First-principles data

- Li₂CrH₇ (space group No. 139): HSE06 calculated minimum direct band gap 2.43 eV
- Sr2CrRuO6 (space group R-3): r2SCAN atomic volume 11.9 Å³ per atom
- YRe₂Os₂B₄ (space group No. 81): PBE formation energy per atom -0.36 eV per atom
- SmMnCoSi₂ (space group No. 119): r2SCAN (remark: 4f moments left out) net spin moment 0.00 μB per atom
- rhombohedral cesium trichlorogermanate (space group No. 160): r2SCAN calculated minimum direct band gap 2.42 eV
- Ac2CoInO6 (space group C2/m): r2SCAN+U net spin moment 0.00 μB per atom
- diyttrium tritelluride (space group No. 62): HSE06 calculated bandgap energy 0.60 eV
- BaPt2Pb (space group P63/mmc): r2SCAN density 11.38 g/cm3, atomisation energy per atom 4.63 eV per atom, total density of states (TDOS) at EF 0.46 per eV per atom
- barium monoferrite (space group No. 182): r2SCAN+rVV10 calculated bandgap energy 2.79 eV
- PmNiO₃ (space group No. 11): r2SCAN+U density 7.46 g/cm3, energy relative to the most stable decomposition products 139 meV/atom
- MnCo₄Al₃ (space group No. 229): r2SCAN+rVV10 net spin moment 0.53 μB per atom
- α-LiFeO2-type lithium indate: r2SCANh atomic volume 10.8 Å³ per atom
- Ba₂Ag₄HgAl₅ (space group No. 38): r2SCAN bulk modulus B 61 GPa
- Tl₂CoVCl₆ (space group No. 225): r2SCAN+U atomic volume 24.2 Å³ per atom
- LiGeCl₃ (space group No. 198): r2SCAN+rVV10 formation energy per atom -1.35 eV per atom
- LaAuAl (space group No. 44), wavelength: 633, thickness: 10: r2SCAN, from the optical spectrum free-carrier plasma frequency ωp 2.96 eV
- Ca2Pt9Cu2B4 (space group P6/mmm): PBE density 12.03 g/cm3, energy relative to the most stable decomposition products 44 meV/atom, atomisation energy per atom 5.50 eV per atom, total density of states (TDOS) at EF 0.29 per eV per atom
- Co₈H (space group No. 164): r2SCAN maximum atomic magnetic moment μ_max 1.99 μB, magnetization 1.90 T, magnitude of the spin polarization at the Fermi level 67 %, ferromagnetic stabilization energy relative to the lowest competing magnetic order 15 meV per magnetic atom
- CaCd2As2 (space group P-3m1): PBE net spin moment 0.00 μB per atom
- PaUTiO₆ (space group No. 2): r2SCAN density 9.00 g/cm3, energy relative to the most stable decomposition products 21 meV/atom, atomisation energy per atom 7.35 eV per atom
- Mg2FeO4 (space group C2/m), double counting: following, kelvin: 600: PBEsol+DMFT at 600 K, paramagnetic paramagnetic DFT+DMFT gap 0.8 eV, max. long-lived local moment mz (DMFT, PM phase) 3.8 μB, max. local √⟨m_z²⟩ (DMFT) 3.93 μB
- PdCrS₂ (space group No. 166): r2SCAN net spin moment 0.00 μB per atom
- Li₄AgCrCl₈ (space group No. 65): r2SCAN+U formation energy per atom -1.66 eV per atom
- RbScO₂ (space group No. 166): HSE06 net spin moment 0.00 μB per atom